Calculated properties

magnesium tin nitride (R-3m, No. 166) | PBEsol | static εr 22.0
WS2 (P63/mmc), -0.8% biaxial strain in the (0001) plane | PBE+D3(BJ) | static εr 11.6